Compound  Space group  Case  Theory  Remark  Result
BiLiF6  No. 148  -  DFT-PBEsol  -  bulk modulus K 16 GPa
AlFeBi2O6  No. 146  ε_biax = +2.4% in the (11-20) plane  revTPSS  doubtful  conduction-band effective mass 4.69 m_0